With r2SCAN, we obtain for Cs₃BS₂O in Pm (remark: doubtful: the cell and its end members may not have kept one structure) an energy of mixing from Cs3BO3 and Cs3BS3 in the P63/m structure of -0.282 meV/atom. With r2SCAN+D3(BJ), we obtain for Cs₆B₂S₅O in Pm an energy of mixing from Cs3BO3 and Cs3BS3 in the P63/m structure of 1.667 meV/atom.